Computed values

crystal; system; method; remark; result
interstitial oxygen in low-density amorphous InGaZnO4 (5.53 g/cm³); where the defect of charge 0 is a peroxide species, each O coordinated to Ga and In, the first at 1.94 and 2.19 Å, the second at 2.02 and 2.14 Å, respectively; DFT (r2SCAN); "a learned potential made the glass; not checked against measurements, and a related check on crystals missed; one site in one model"; transition level ε(2-/0) measured from the VBM 0.29 eV
Cl diffusion along the coincidence interface of Rh(111) with β-Si3N4(0001); matched at 25:3 surface cells, rotated by 30°, Si3N4 strained by 2% and 2%; DFT (r2SCAN); "this method missed its lab check; an idealized interface"; "Em of the substitutional Cl–Rh vacancy pair along [-101] 3.22 eV; Em of the substitutional Cl–Rh vacancy pair along [1-21] 3.22 eV; Cl interstitial(cy) migration barrier along [-101] 2.90 eV; Cl interstitial(cy) migration barrier along [1-21] 2.90 eV"
Sn₁/h-BN monolayer (single adatom); -; HSE06+D3(BJ)//r²SCAN+rVV10; the same calculation in r2SCAN+rVV10 missed its lab check on metal adatoms; energy of adsorption from the free atom (negative for stable adsorption) -0.587 eV
Al on Si's site with added H near the interface of nitrided SiO2 on the polar faces of 4H-SiC; 0.5 Å from interface 1 into the 4H-SiC, Si-face (0001) 4H-SiC in contact with nitrided SiO2; hybrid DFT (HSE06); "one site in one model; its depth differs with its charge"; total spin magnetic moment (q = 0) 0.00 μB